Simulation summary

DFT (PBEsol) predicts that niobium on the vanadium site (Nb(V)) (site 2 of 4) in monoclinic V₄Ta₃HfC₈ in Pm (substituted fraction x = 1/8) (remark: doubtful: two programs disagree under PBEsol) has a substitution energy E_sub of -0.25 eV.
MS0 gives tetragonal Mo₂YLaO₈ in I4̄m2 a maximum site-projected spin moment of 0.736 μ_B.
DFT (r2SCAN) gives titanium on the zirconium site (Ti(Zr)) (14-fold site) in orthorhombic AlZr₃N in Cmcm (substituted fraction x = 1/18) a N(E) within ~0.4 eV of E_F of 0.566 states/eV per atom.
DFT (PBEsol) predicts that a neutral Hf-on-Zr antisite (site 3 of 3) in HfZr3NbN5 in I4mm (50-atom cell, from the pure elements) (remark: doubtful: the cells may differ in a second way, such as a distortion that only some of them made, so their differences needn't come from the stated change) has a formation energy of -0.15 eV.
DFT (r2SCAN) gives a neutral vacant sulfur site (Va(S)) (site 1 of 2) in trigonal Zn₆S₅Se in P31m (simulation box of 36 atoms) a mean outward NN displacement Δr around the defect of -0.221 Å and a maximum displacement of a host atom from its unrelaxed position of 0.547 Å.
DFT (PBEsol) gives the (110) facet of tetragonal Zn₂OS in I4̄2d (8.7 Å slab) a conduction band minimum below the vacuum level of 4.31 eV.
DFT (PBEsol) gives CaLaCo4P4 in P4/mmm a V/N of 14.4 Å3/atom.
hybrid DFT (HSE06) gives hafnium on the zirconium site (Hf(Zr)) (site 2 of 2) in rhombohedral Zr₄LaSe₈ in R3̄m (substituted fraction x = 1/16) (remark: doubtful: it includes the strain energy of another functional's geometry) a substitution energy E_sub of -0.08 eV.
HSE12 gives the (100) facet of orthorhombic SrSbO₂Cl in Cmcm (5.6 Å slab) a theoretical E_g (direct) of 3.498 eV.
MVS gives the (112̄0) facet of rhombohedral InScSe₂ in R3m (7.6 Å slab) a conduction band minimum below the vacuum level of 3.95 eV.
DFT (r2SCAN) predicts that copper on the rhodium site (Cu(Rh)) (next to 6 Lu and 3 Sn) in trigonal SnRhLu in P31m (substituted fraction x = 1/9) has a substitution energy E_sub of 0.96 eV.
r2SCAN+SOC gives the (001) facet of orthorhombic Ru₆NbHf₅ in Immm (20.3 Å slab) a N(E) within ~0.2 eV of E_F of 0.424 states/eV per atom.
DFT (r2SCAN) predicts that monoclinic Zn₂Hg₂Be₄Te₅Se₃ in Cm has a ρ of 6.002 g cm⁻³, an average nearest-neighbour interatomic distance of 2.441 Å, a lattice parameter a of 28.39 Å, a cell length b of 4.102 Å, a c lattice constant of 7.076 Å and an angle between the a and c axes of the conventional cell of 104.3 degrees.
DFT (r2SCAN) predicts that the (100) facet of tetragonal InIr₂Zr in I4/mmm (8.6 Å slab) has an average nearest-neighbour interatomic distance of 2.731 Å, a height difference between the highest and lowest nuclei in the film of 7.306 Å and a minimum interatomic distance of 2.624 Å.
r2SCAN+SOC gives bismuth on the tellurium site (Bi(Te)) in trigonal TiHfSe₃Te in P3m1 (substituted fraction x = 1/4) a N(E) within ~0.4 eV of E_F of 0.396 states/eV per atom.
hybrid DFT (HSE06) gives a neutral vacant rhodium site (Va(Rh)) in cubic Rh₃Ru in Pm3̄m (simulation box of 32 atoms) a N(E) within ~0.4 eV of E_F of 0.942 states/eV per atom.